Nb2Ta (space group I4/mmm) | r²SCAN+DMFT at 600 K with a fixed double counting, paramagnetic | paramagnetic DMFT band gap: 0.0 eV | mass enhancement m*/m from DFT+DMFT: 1.10 | γ_DMFT per f.u.: 9.5 mJ/(mol K²) | maximum root-mean-square z component of the instantaneous local moment in DMFT: 1.72 Bohr magnetons | largest PM-state long-lived site magnetic moment along one axis calculated with DMFT: 0.10 Bohr magnetons
CrB-type BMn | r²SCAN+DMFT at 600 K with a fixed double counting, paramagnetic | paramagnetic DMFT band gap: 0.0 eV | maximum root-mean-square z component of the instantaneous local moment in DMFT: 2.17 Bohr magnetons; vs expt.: BMn (Pnma): band gap = 0 eV (a metal, no gap)
CCrMg (space group Pbcm), double counting: fixed, bands: pbesol, kelvin: 600 | PBEsol+DMFT at 600 K with a fixed double counting, paramagnetic | paramagnetic DMFT band gap: 0.0 eV | mass enhancement m*/m from DFT+DMFT: 1.59 | γ_DMFT per f.u.: 7.2 mJ/(mol K²) | largest PM-state long-lived site magnetic moment along one axis calculated with DMFT: 0.54 Bohr magnetons | maximum root-mean-square z component of the instantaneous local moment in DMFT: 1.97 Bohr magnetons
CoNiSi (space group Pnma), double counting: fixed, bands: pbesol, kelvin: 600 | PBEsol+DMFT at 600 K with a fixed double counting, paramagnetic | paramagnetic DMFT band gap: 0.0 eV | mass enhancement m*/m from DFT+DMFT: 1.50 | γ_DMFT per f.u.: 9.5 mJ/(mol K²) | largest PM-state long-lived site magnetic moment along one axis calculated with DMFT: 0.30 Bohr magnetons | maximum root-mean-square z component of the instantaneous local moment in DMFT: 1.40 Bohr magnetons
Fe3PTi2 (space group P6_3/mmc), double counting: fixed, bands: pbesol, kelvin: 600 | PBEsol+DMFT at 600 K with a fixed double counting, paramagnetic | paramagnetic DMFT band gap: 0.0 eV | mass enhancement m*/m from DFT+DMFT: 2.13 | γ_DMFT per f.u.: 68.2 mJ/(mol K²) | largest PM-state long-lived site magnetic moment along one axis calculated with DMFT: 0.85 Bohr magnetons | maximum root-mean-square z component of the instantaneous local moment in DMFT: 1.93 Bohr magnetons
Fe3GaSi2Ti3 (space group P-62m), double counting: fixed, bands: pbesol, kelvin: 600 | PBEsol+DMFT at 600 K with a fixed double counting, paramagnetic | paramagnetic DMFT band gap: 0.0 eV | mass enhancement m*/m from DFT+DMFT: 2.23 | γ_DMFT per f.u.: 59.3 mJ/(mol K²) | largest PM-state long-lived site magnetic moment along one axis calculated with DMFT: 0.84 Bohr magnetons | maximum root-mean-square z component of the instantaneous local moment in DMFT: 1.92 Bohr magnetons
Pd4Sb4TiY3 (space group P-43m), double counting: fixed, bands: pbesol, kelvin: 600 | PBEsol+DMFT at 600 K with a fixed double counting, paramagnetic | paramagnetic DMFT band gap: 0.0 eV | mass enhancement m*/m from DFT+DMFT: 1.27 | γ_DMFT per f.u.: 21.3 mJ/(mol K²) | largest PM-state long-lived site magnetic moment along one axis calculated with DMFT: 0.62 Bohr magnetons | maximum root-mean-square z component of the instantaneous local moment in DMFT: 1.68 Bohr magnetons
Cr3CAs (space group Cmcm), double counting: fixed, bands: r2scan, kelvin: 600 | r²SCAN+DMFT at 600 K with a fixed double counting, paramagnetic | paramagnetic DMFT band gap: 0.0 eV
OV (space group Pm-3m), u: 6.1, double counting: following, bands: r2scan, kelvin: 600 | r²SCAN+DMFT at 600 K with U = 6.1 eV, paramagnetic | paramagnetic DMFT band gap: 0.0 eV | largest PM-state long-lived site magnetic moment along one axis calculated with DMFT: 0.35 Bohr magnetons | maximum root-mean-square z component of the instantaneous local moment in DMFT: 1.76 Bohr magnetons
NiPd6Sr2 (space group R-3m), double counting: fixed, bands: r2scan, kelvin: 600 | r²SCAN+DMFT at 600 K with a fixed double counting, paramagnetic | paramagnetic DMFT band gap: 0.0 eV | largest PM-state long-lived site magnetic moment along one axis calculated with DMFT: 0.77 Bohr magnetons | maximum root-mean-square z component of the instantaneous local moment in DMFT: 1.03 Bohr magnetons
CoMnTi2 (space group Fm-3m), double counting: fixed, bands: pbesol, kelvin: 600 | PBEsol+DMFT at 600 K with a fixed double counting, paramagnetic | paramagnetic DMFT band gap: 0.0 eV | mass enhancement m*/m from DFT+DMFT: 1.35 | γ_DMFT per f.u.: 6.4 mJ/(mol K²) | DMFT persistent local moment: 0.19 Bohr magnetons | equal-time local moment from DMFT: 1.81 Bohr magnetons
MgVN2 (space group R-3m), double counting: fixed, bands: r2scan, kelvin: 600 | r²SCAN+DMFT at 600 K with a fixed double counting, paramagnetic | paramagnetic DMFT band gap: 0.0 eV | mass enhancement m*/m from DFT+DMFT: 1.38 | γ_DMFT per f.u.: 8.5 mJ/(mol K²) | largest PM-state long-lived site magnetic moment along one axis calculated with DMFT: 0.32 Bohr magnetons | maximum root-mean-square z component of the instantaneous local moment in DMFT: 1.67 Bohr magnetons
B6MnZr2 (space group Pbam), double counting: fixed, kelvin: 600 | PBEsol+DMFT at 600 K with a fixed double counting, paramagnetic | paramagnetic DMFT band gap: 0.0 eV | mass enhancement m*/m from DFT+DMFT: 1.30 | γ_DMFT per f.u.: 8.3 mJ/(mol K²) | largest PM-state long-lived site magnetic moment along one axis calculated with DMFT: 0.40 Bohr magnetons | maximum root-mean-square z component of the instantaneous local moment in DMFT: 1.92 Bohr magnetons
CoFe6PtRh (space group P-3m1), double counting: fixed, bands: r2scan, kelvin: 600 | r²SCAN+DMFT at 600 K with a fixed double counting, paramagnetic | paramagnetic DMFT band gap: 0.0 eV | largest PM-state long-lived site magnetic moment along one axis calculated with DMFT: 2.54 Bohr magnetons | maximum root-mean-square z component of the instantaneous local moment in DMFT: 2.77 Bohr magnetons
MgMnSc4 (space group F-43m), double counting: fixed, bands: r2scan, kelvin: 300 | r²SCAN+DMFT at 300 K with a fixed double counting, paramagnetic | paramagnetic DMFT band gap: 0.0 eV | largest PM-state long-lived site magnetic moment along one axis calculated with DMFT: 1.09 Bohr magnetons | maximum root-mean-square z component of the instantaneous local moment in DMFT: 2.39 Bohr magnetons
GeO6RuY (space group P-31c), u: 4.7, double counting: following, bands: pbesol, kelvin: 600 | PBEsol+DMFT at 600 K with U = 4.7 eV, paramagnetic | paramagnetic DMFT band gap: 1.3 eV | largest PM-state long-lived site magnetic moment along one axis calculated with DMFT: 2.41 Bohr magnetons | maximum root-mean-square z component of the instantaneous local moment in DMFT: 2.72 Bohr magnetons
VPdAu (space group Imm2), double counting: fixed, bands: pbesol, kelvin: 600 | PBEsol+DMFT at 600 K with a fixed double counting, paramagnetic | paramagnetic DMFT band gap: 0.0 eV | mass enhancement m*/m from DFT+DMFT: 2.33 | γ_DMFT per f.u.: 13.8 mJ/(mol K²) | largest PM-state long-lived site magnetic moment along one axis calculated with DMFT: 1.36 Bohr magnetons | maximum root-mean-square z component of the instantaneous local moment in DMFT: 2.37 Bohr magnetons
Ti4Mn2AlC5 (space group P63/mmc), j: 0.55, double counting: fixed, bands: r2scan, kelvin: 600 | r²SCAN+DMFT at 600 K with J = 0.55 eV and a fixed double counting, paramagnetic | paramagnetic DMFT band gap: 0.0 eV | largest PM-state long-lived site magnetic moment along one axis calculated with DMFT: 0.78 Bohr magnetons | maximum root-mean-square z component of the instantaneous local moment in DMFT: 1.96 Bohr magnetons
AlGaInMnTi4 (space group Pmmm), j: 0.57, double counting: fixed, bands: pbesol, kelvin: 600 | PBEsol+DMFT at 600 K with J = 0.57 eV and a fixed double counting, paramagnetic | paramagnetic DMFT band gap: 0.0 eV | mass enhancement m*/m from DFT+DMFT: 1.59 | γ_DMFT per f.u.: 53.1 mJ/(mol K²) | largest PM-state long-lived site magnetic moment along one axis calculated with DMFT: 1.18 Bohr magnetons | maximum root-mean-square z component of the instantaneous local moment in DMFT: 2.21 Bohr magnetons
GeScV (space group I4/mmm), double counting: fixed, bands: r2scan, kelvin: 600 | r²SCAN+DMFT at 600 K with a fixed double counting, paramagnetic | paramagnetic DMFT band gap: 0.0 eV | mass enhancement m*/m from DFT+DMFT: 1.30 | γ_DMFT per f.u.: 9.6 mJ/(mol K²) | largest PM-state long-lived site magnetic moment along one axis calculated with DMFT: 0.50 Bohr magnetons | maximum root-mean-square z component of the instantaneous local moment in DMFT: 1.91 Bohr magnetons
MnRu3Si4 (space group R3), double counting: fixed, bands: pbesol, kelvin: 600 | PBEsol+DMFT at 600 K with a fixed double counting, paramagnetic | paramagnetic DMFT band gap: 0.0 eV | mass enhancement m*/m from DFT+DMFT: 1.53 | γ_DMFT per f.u.: 18.3 mJ/(mol K²) | largest PM-state long-lived site magnetic moment along one axis calculated with DMFT: 0.79 Bohr magnetons | maximum root-mean-square z component of the instantaneous local moment in DMFT: 1.99 Bohr magnetons
CCo3Zn3 (space group Fd-3m), double counting: fixed, bands: pbesol, kelvin: 600 | PBEsol+DMFT at 600 K with a fixed double counting, paramagnetic | paramagnetic DMFT band gap: 0.0 eV | mass enhancement m*/m from DFT+DMFT: 1.49 | γ_DMFT per f.u.: 12.4 mJ/(mol K²) | largest PM-state long-lived site magnetic moment along one axis calculated with DMFT: 0.20 Bohr magnetons | maximum root-mean-square z component of the instantaneous local moment in DMFT: 1.41 Bohr magnetons
W7Mo8Co (space group Pm-3m) | PBEsol+DMFT at 600 K with a fixed double counting, paramagnetic | paramagnetic DMFT band gap: 0.0 eV | mass enhancement m*/m from DFT+DMFT: 1.54 | γ_DMFT per f.u.: 57.3 mJ/(mol K²) | maximum root-mean-square z component of the instantaneous local moment in DMFT: 1.73 Bohr magnetons | largest PM-state long-lived site magnetic moment along one axis calculated with DMFT: 0.86 Bohr magnetons
CGaMn2 MAX phase, j: 0.55, double counting: fixed, bands: r2scan, kelvin: 600 | r²SCAN+DMFT at 600 K with J = 0.55 eV and a fixed double counting, paramagnetic | paramagnetic DMFT band gap: 0.0 eV | largest PM-state long-lived site magnetic moment along one axis calculated with DMFT: 0.91 Bohr magnetons | maximum root-mean-square z component of the instantaneous local moment in DMFT: 2.05 Bohr magnetons
Cr5B3 (space group I4/mcm) | r²SCAN+DMFT at 600 K with a fixed double counting, paramagnetic | paramagnetic DMFT band gap: 0.0 eV | mass enhancement m*/m from DFT+DMFT: 1.25 | γ_DMFT per f.u.: 15.5 mJ/(mol K²) | maximum root-mean-square z component of the instantaneous local moment in DMFT: 1.87 Bohr magnetons | largest PM-state long-lived site magnetic moment along one axis calculated with DMFT: 0.16 Bohr magnetons; vs expt.: band gap = 0 eV (metallic, no gap)
Cr2MnC (space group Pnma), double counting: fixed, bands: pbesol, kelvin: 600 | PBEsol+DMFT at 600 K with a fixed double counting, paramagnetic | paramagnetic DMFT band gap: 0.0 eV | mass enhancement m*/m from DFT+DMFT: 1.85 | γ_DMFT per f.u.: 22.4 mJ/(mol K²) | DMFT persistent local moment: 1.09 Bohr magnetons | equal-time local moment from DMFT: 2.29 Bohr magnetons
AlTi2V5 (space group P4/mmm) | PBEsol+DMFT at 600 K with a fixed double counting, paramagnetic | paramagnetic DMFT band gap: 0.0 eV | mass enhancement m*/m from DFT+DMFT: 1.53 | γ_DMFT per f.u.: 57.1 mJ/(mol K²) | maximum root-mean-square z component of the instantaneous local moment in DMFT: 2.08 Bohr magnetons | largest PM-state long-lived site magnetic moment along one axis calculated with DMFT: 0.72 Bohr magnetons
fluorite-type CoSi2 (space group Fm-3m) | r²SCAN+DMFT at 600 K with a fixed double counting, paramagnetic | paramagnetic DMFT band gap: 0.0 eV | mass enhancement m*/m from DFT+DMFT: 1.10 | maximum root-mean-square z component of the instantaneous local moment in DMFT: 1.24 Bohr magnetons | largest PM-state long-lived site magnetic moment along one axis calculated with DMFT: 0.00 Bohr magnetons
La3MnN5 (space group I4/mcm), double counting: fixed, bands: r2scan, kelvin: 600 | r²SCAN+DMFT at 600 K with a fixed double counting, paramagnetic | paramagnetic DMFT band gap: 0.0 eV | mass enhancement m*/m from DFT+DMFT: 1.49 | γ_DMFT per f.u.: 23.0 mJ/(mol K²) | largest PM-state long-lived site magnetic moment along one axis calculated with DMFT: 0.63 Bohr magnetons | maximum root-mean-square z component of the instantaneous local moment in DMFT: 1.87 Bohr magnetons
Ni4Pt3 (space group R3) | r²SCAN+DMFT at 600 K with a fixed double counting, paramagnetic | paramagnetic DMFT band gap: 0.0 eV | maximum root-mean-square z component of the instantaneous local moment in DMFT: 1.03 Bohr magnetons | largest PM-state long-lived site magnetic moment along one axis calculated with DMFT: 0.30 Bohr magnetons
CoNi (space group P-6m2), u: 4.0, double counting: fixed, bands: pbesol, kelvin: 600 | PBEsol+DMFT at 600 K with U = 4 eV and a fixed double counting, paramagnetic | paramagnetic DMFT band gap: 0.0 eV | mass enhancement m*/m from DFT+DMFT: 1.76 | γ_DMFT per f.u.: 29.6 mJ/(mol K²) | largest PM-state long-lived site magnetic moment along one axis calculated with DMFT: 0.85 Bohr magnetons | maximum root-mean-square z component of the instantaneous local moment in DMFT: 1.64 Bohr magnetons
TiMn2 (space group Cmcm), double counting: fixed, bands: pbesol, kelvin: 600 | PBEsol+DMFT at 600 K with a fixed double counting, paramagnetic | paramagnetic DMFT band gap: 0.0 eV | mass enhancement m*/m from DFT+DMFT: 2.05 | γ_DMFT per f.u.: 27.2 mJ/(mol K²) | largest PM-state long-lived site magnetic moment along one axis calculated with DMFT: 1.11 Bohr magnetons | maximum root-mean-square z component of the instantaneous local moment in DMFT: 2.37 Bohr magnetons